First-principles data

Li1 P1 Ru2 (Cmcm, No. 63) | MACE-MPA-0 (machine-learned potential) (remark: doubtful: it relaxed to a cell whose proportions differ from the given one's by over 8%; without LO-TO splitting) | highest zone-center phonon 444 cm-1
Co5 Cu3 (R-3m, No. 166), biaxial ε_∥ = +1.5%, (0001) plane | BEEF-vdW | density of states within about 0.2 eV of the Fermi level 1.091 states/eV per atom | spin polarisation near the Fermi level -74.26 % | largest spin moment on one atom 1.660 μB
Te5 Zr1 (Cmcm, No. 63), biaxial ε_∥ = -2%, (001) plane | rev-vdW-DF2 | energy relative to the unstrained cell 4.666 meV/atom | mean in-plane stress, positive in tension -1.100 GPa
C18H16S2 (P2_1/c, No. 14), at 4.5 GPa | rVV10 (remark: doubtful) | hole mass (harmonic mean over directions) 2.626 m_e